Compound & Symmetry & Case & Theory & Remark & Substitution energy [eV] \\
\hline
Ag$_{6}$ClF$_{3}$Mo$_{2}$O$_{7}$ & P3m1 & S substituting for O (site 2 of 3), 1 in 14 & r2SCAN & - & 1.82 \\
chalcopyrite CdSnP2 & I-42d & Pt substituting for Sn, 1 in 8 & r2SCAN+D3(BJ)-ATM & - & 1.09 \\
distrontium cuprate (Sr$_{2}$CuO$_{3}$) & Immm & Sb substituting for Cu, 1 in 5 & PET-OMAD-S (machine-learned potential) & - & -0.01 \\
zinc-blende InSb & F-43m & Zn substituting for In, 1 in 16 & SevenNet-l3i5 (machine-learned potential) & - & -0.05 \\
V8Rh & I4/mmm & Fe substituting for V (next to 8 V), 1 in 24 & SevenNet-l3i5 (machine-learned potential) & - & -0.51 \\
orthorhombic Mo3ReS4Se4 & Imm2, #44 & substitutional Sc impurity at the Mo site (next to 4 S and 2 Se), 1 in 6 & MS0 & doubtful: it includes the strain energy of another functional's geometry & -2.32 \\
YCuOSe & P4/nmm & Li substituting for Cu, 1 in 8 & SevenNet-l3i5 (machine-learned potential) & - & -1.75 \\
VCo3 & Pm-3m & Nb substituting for Co, 1 in 24 & SevenNet-0 (machine-learned potential) & - & 0.39 \\
BiMg$_{2}$O$_{6}$P & Cmcm & Se substituting for O (4-fold site), 1 in 24 & HSE06 & - & 4.50 \\
Cu$_{2}$S$_{2}$Se$_{2}$SiZn & Fmm2 & Ga substituting for Si, 1 in 4 & optB86b-vdW & doubtful: it includes the strain energy of another functional's geometry & -0.19 \\
L12 Fe$_{3}$Ge & - & Ni substituting for Ge, 1 in 8 & PBEsol & - & 0.39 \\
Ge$_{7}$SSe$_{3}$Te$_{3}$ & Cm & Sb substituting for Ge (site 2 of 7), 1 in 28 & r2SCAN & - & 0.81 \\
Ti2Sn & P63/mmc & Ca substituting for Sn, 1 in 12 & PBEsol & - & 3.66 \\
Li$_{2}$S$_{4}$ThTl$_{2}$ & C2/m & Sb substituting for S (next to 1 Li), 1 in 16 & HSE06 & doubtful: it includes the strain energy of another functional's geometry & 3.22 \\
HgSe$_{2}$Zn & I$\bar{4}$2d & Ag substituting for Zn, 1 in 8 & r2SCAN & - & 2.00 \\
Ge$_{5}$SSe$_{3}$Te & R3m & Ga substituting for Ge (next to 3 S), 1 in 20 & PBEsol & - & -0.20 \\
Hf$_{5}$S$_{3}$Se$_{5}$Te$_{2}$ & P3m1 & Br substituting for Se (site 2 of 5), 1 in 15 & optB88-vdW & doubtful: it includes the strain energy of another functional's geometry & -0.12 \\
Bi$_{2}$GeRh$_{3}$ & Cm & Pb substituting for Bi, 1 in 12 & HSE06 & - & 0.23 \\
double perovskite InO$_{6}$SbSr$_{2}$ & - & Cl substituting for O (site 3 of 3), 1 in 24 & HSE06 & doubtful: it includes the strain energy of another functional's geometry & 3.86 \\
Ag$_{6}$As$_{2}$Sr & P4/mmm & Cu substituting for Ag (site 1 of 3), 1 in 24 & PET-OMAD-S (machine-learned potential) & - & 0.40 \\
PdYZn & P31m & Au substituting for Zn, 1 in 9 & PBEsol & - & -0.45 \\
Ca$_{3}$MgO$_{4}$ & Pmmm & Au substituting for Mg, 1 in 4 & SevenNet-0 (machine-learned potential) & - & 4.92 \\
BaCuSr$_{2}$ & R3m & K substituting for Sr (site 2 of 2), 1 in 14 & r2SCAN & - & 0.80 \\
Hf5Al11 & P4mm & Sn substituting for Al (site 2 of 7), 1 in 22 & r2SCAN & - & 0.98 \\
Al$_{2}$AsP & R3 & Zn substituting for Al (site 3 of 4), 1 in 16 & r2SCAN & - & 1.11 \\
chalcopyrite AgInS2 & I-42d & P substituting for In, 1 in 8 & PBEsol & - & 2.42 \\
MoNbS$_{8}$W$_{2}$ & Pmm2 & Fe substituting for W (site 2 of 2), 1 in 4 & PET-OMat-S (machine-learned potential) & doubtful: it includes the strain energy of another functional's geometry & 2.46 \\
Al4Zr2C5 & R-3m & Ru substituting for Zr, 1 in 8 & r2SCAN+SOC & - & 4.17 \\
BaSbGaS$_4$ & P2$_1$/m, No. 11 & Zn replacing Ga, site fraction 1/4 & HSE06 & doubtful: it includes the strain energy of another functional's geometry & 2.05 \\
CsO$_{4}$OsRb & I$\bar{4}$ & K substituting for Rb, 1 in 4 & r2SCAN+D3(BJ) & - & 0.00 \\
BaPd3Ga2 & P6/mmm & Cd substituting for Ga, 1 in 12 & HSE06 & - & 0.73 \\
Ba4OBr6 & P63mc & Sr substituting for Ba (10-fold site), 1 in 16 & r2SCAN+rVV10 & doubtful: it includes the strain energy of another functional's geometry & 0.36 \\